An O atom (of a hydroxyl; neighbours Zn at 1.99 Å (which has 4 O), In at 2.16 Å (6 O), Ga at 2.30 Å (5 O); H at 0.973 Å; 0.97 Å from the defect) at interstitial H (charge +1; as a hydroxyl; nearest metals Zn at 2.5 Å, In at 2.7 Å, Ga at 2.8 Å, Ga at 3.0 Å and In at 3.1 Å) in amorphous InGaZnO_x (In/Ga/Zn molar ratio 3/1/2) was studied in HSE06 on r²SCAN geometries (remark: such values missed their lab check; a learned potential made the glass; the structure isn't a minimum in HSE06), where its ¹⁷O quadrupole coupling C_Q (eQV_zz/h) equals -5.99 MHz and its asymmetry parameter η of the electric field gradient tensor equals 0.58.